DFT results

Cu-for-Ta substitution in amorphous Ta$_{50}$Si$_{20}$N$_{30}$, mean over sites by PBEsol on r2SCAN geometries (remark: not checked against measurements; a learned potential made the glass; sites were chosen for an easy hop of the host's atom) -> solute–vacancy binding energy for an adjacent Ta vacancy (positive = attraction) 0.07 eV